First-principles data

[B3LYP-D4/C-PCM] second transition state in the aqueous cleavage of the Si-N bond of Si(OH)2-NH in the ring Si(OH)2NH(SiH2NH)3 (a cluster model of silicon nitride) by water (helped by H3PO4), 3 further explicit waters, etchant at 1 mol/L, associative path; at this point: H transfer: Si(central)–N(leaving) bond length = 2.020 angstrom, absolute value of the imaginary frequency = 472 cm⁻¹
[B3LYP-D4/C-PCM] the fifth transition state in the aqueous cleavage of the Si-N bond of Si(NH2)F2-NHSiH3 (a cluster model of silicon nitride) by acid hydrolysis with H3O⁺, 3 further explicit waters, etchant at 1 mol/L, associative path; at this point: Si-N breaks and H transfer: Si(central)–N(leaving) bond length = 3.060 angstrom, absolute value of the imaginary frequency = 101 cm⁻¹
[B3LYP-D4/C-PCM] first saddle point on the pathway for aqueous-phase Si–N cleavage by H3PO4 in a Si(NHSiH3)F2–NHSiH3 cluster representing silicon nitride, 3 further explicit waters, etchant at 1 mol/L, associative path; at this point: Si-O forms: Si(central)–N(leaving) bond length = 1.695 angstrom, absolute value of the imaginary frequency = 93 cm⁻¹, Si-O distance (forming bond) = 2.364 angstrom, bond angle between the attacking and departing groups = 81 deg
[ωB97X-D3(BJ)] transition state of the gas-phase reaction Si(CH3)3(N(CH3)2) + C6H5OH → Si(CH3)3(OC6H5) + HN(CH3)2, singlet path; second reactant: a molecular model of a phenolic hydroxyl; surface modeled: an oxidised carbon mask, or a resist: breaking silicon–nitrogen bond distance = 1.90 angstrom, breaking-bond Si-N MBO = 0.74, breaking hydrogen–oxygen bond distance = 1.58 angstrom, breaking-bond H-O MBO = 0.18, Si-O distance (forming bond) = 2.33 angstrom, Mayer's bond order for the nascent silicon-oxygen bond = 0.31
[ωB97X-D3(BJ)] the gas-phase reaction Hf(CH3)2Cp2 + cyclo[NHSiH2NHSiH2] → Hf(NHSiH2NHSiH2CH3)(CH3)Cp2, second reactant: a molecular model of a silazane ring of two Si; surface modeled: silicon nitride (remark: a structure keeps a stray imaginary mode): reacting Si-N bond distance in reactant 2 = 1.73 angstrom, Mayer bond index for the Si-N bond that reacts in the second reactant = 1.05, partial atomic charge (Hirshfeld) on the reacting silicon of the second reactant = 0.42 e
[B3LYP-D4/C-PCM] fifth transition state in the aqueous cleavage of the Si-N bond of Si(NH2)3-N(SiH3)2 (a cluster model of silicon nitride) by HF, 3 further explicit waters, etchant at 1 mol/L, associative path; at this point: Si-N breaks: Si(central)–N(leaving) bond length = 2.275 angstrom, absolute value of the imaginary frequency = 55 cm⁻¹
[B3LYP-D4/C-PCM] sixth intermediate in the aqueous cleavage of the Si-N bond of Si(NH2)2F-NHSiH3 (a cluster model of silicon nitride) by water (helped by HF), 3 further explicit waters, etchant at 1 mol/L, associative path; at this point: adduct: Si(central)–N(leaving) bond length = 1.955 angstrom
[B3LYP-D4/C-PCM] the second transition state in the aqueous cleavage of the Si-N bond of Si(NH2)3-NHCH3 (a cluster model of SiCN) by HF, 3 further explicit waters, etchant at 1 mol/L, associative path; at this point: Si-N breaks: Si(central)–N(leaving) bond length = 2.888 angstrom, absolute value of the imaginary frequency = 36 cm⁻¹
[B3LYP-D4/C-PCM] the third intermediate in the aqueous cleavage of the Si-N bond of SiF3-N(SiH3)2 (a cluster model of silicon nitride) by HO2⁻ (keeping its O-O bond), 3 further explicit waters, etchant at 1 mol/L, associative path; at this point: adduct: Si(central)–N(leaving) bond length = 2.046 angstrom
[B3LYP-D4/C-PCM] sixth transition state in the aqueous cleavage of the Si-N bond of Si(OSiH3)2(NH2)-NHSiH3 (a cluster model of silicon oxynitride) by F⁻, 3 further explicit waters, etchant at 1 mol/L, associative path; at this point: Si-N breaks: Si(central)–N(leaving) bond length = 2.529 angstrom, absolute value of the imaginary frequency = 102 cm⁻¹
[B3LYP-D4/C-PCM] second intermediate in the aqueous cleavage of the Si-N bond of Si(OH)3-NH2 (a cluster model of silicon nitride) by water (helped by NH4⁺), 3 further explicit waters, etchant at 1 mol/L, associative path; at this point: adduct: Si(central)–N(leaving) bond length = 1.982 angstrom
[B3LYP-D4/C-PCM] the first transition state in the aqueous cleavage of the Si-N bond of Si(OH)3-NHSiF3 (a cluster model of silicon nitride) by HF2⁻, 3 further explicit waters, etchant at 1 mol/L, associative path; at this point: Si-F forms and H transfer: Si(central)–N(leaving) bond length = 1.734 angstrom, absolute value of the imaginary frequency = 75 cm⁻¹, Si-F distance (forming bond) = 2.617 angstrom, bond angle between the attacking and departing groups = 82 deg
[B3LYP-D4/C-PCM] third transition state for Si–N bond cleavage by aqueous HF2⁻ in the silicon nitride cluster model Si(NHSiH3)(NH2)2-NHSiH3, 3 further explicit waters, etchant at 1 mol/L, associative path; at this point: H transfer: Si(central)–N(leaving) bond length = 1.737 angstrom, absolute value of the imaginary frequency = 829 cm⁻¹
[B3LYP-D4/C-PCM] intermediate in the aqueous cleavage of the Si-N bond of SiH(OH)2-NHSiH3 (a cluster model of silicon nitride) by H3PO4, 3 further explicit waters, etchant at 1 mol/L, associative path; at this point: adduct: Si(central)–N(leaving) bond length = 2.020 angstrom
[B3LYP-D4/C-PCM] eighth transition state in the aqueous cleavage of the Si-N bond of Si(NH2)3-NHSi(NH2)3 (a cluster model of silicon nitride) by HF with H3O⁺, 3 further explicit waters, etchant at 1 mol/L, its parts already together, associative path; at this point: Si-N breaks: Si(central)–N(leaving) bond length = 2.674 angstrom, absolute value of the imaginary frequency = 74 cm⁻¹
[B3LYP-D4/C-PCM] second reaction intermediate for Si–N bond cleavage by HF in the silicon nitride cluster model Si(NH2)F2-NH2 in aqueous solution, 3 further explicit waters, etchant at 1 mol/L, associative path; at this point: adduct: Si(central)–N(leaving) bond length = 1.731 angstrom, Si–O distance to the incoming group = 1.667 angstrom, angle subtended at the central atom by the added group and the leaving group = 123 deg